| formula | symmetry | system | method | remark | result | observed |
|---|---|---|---|---|---|---|
| In₃Ga₃PSb₅ | #25 | biaxially strained by -3.6% in the (001) plane | GGA-PBEsol | - | DOS near E_F (about ±0.4 eV) 0.370 states/eV per atom; total energy per atom referenced to zero strain 14.88 meV/atom; mean biaxial stress (tension positive) -2.547 GPa | - |
| Mn2Pd3 | I4/mmm | spins parallel | WC | - | DOS near E_F (about ±0.4 eV) 0.588 states/eV per atom; degree of spin polarisation around E_F -7.20 %; highest spin magnetic moment among all atomic sites 3.829 μB | Mn2Pd3 (phase not stated): ordered moment 4.1 μB (for Mn, neutron diffraction) |
| MoSn₃S₇Te | #156 | - | rev-vdW-DF2 | - | DOS near E_F (about ±0.4 eV) 0.422 states/eV per atom | - |
| C₇H₆N₂S₈ | #5 | - | MS-B86bl | doubtful: a missing or small moment may come from starting with too little spin, or none | DOS near E_F (about ±0.4 eV) 0.118 states/eV per atom | - |
| Sr₆ZnAl | #69 | - | EV93 | - | DOS near E_F (about ±0.4 eV) 0.979 states/eV per atom | - |
| Nb2Re2S5Te3 | P3m1 | - | DFT-LDA | - | DOS near E_F (about ±0.4 eV) 0.746 states/eV per atom | - |
| WPd₂Cu | #69 | - | GGA-PBEsol | doubtful: it relaxed to a cell whose proportions differ from the given one's by over 8% | DOS near E_F (about ±0.4 eV) 0.743 states/eV per atom | - |
| Ti₂NbNi₃Cu₃Al₃ | #44 | at 10 GPa | r²SCAN | - | DOS near E_F (about ±0.4 eV) 0.329 states/eV per atom | - |
| La3Pt3Bi4 | I-43d | - | r²SCAN | - | DOS near E_F (about ±0.4 eV) 0.774 states/eV per atom | - |
| AgNi₈In₃ | #160 | at 5 GPa | r²SCAN | - | DOS near E_F (about ±0.4 eV) 0.996 states/eV per atom | - |
| Ti₂AsPSe₈ | #12 | biaxially strained by -1.2% in the (001) plane | rev-vdW-DF2 | - | DOS near E_F (about ±0.4 eV) 0.406 states/eV per atom; total energy per atom referenced to zero strain 1.698 meV/atom; mean biaxial stress (tension positive) -1.051 GPa | - |
| HfCo₂Ga | #123 | - | SCAN+rVV10 | - | DOS near E_F (about ±0.4 eV) 0.685 states/eV per atom | - |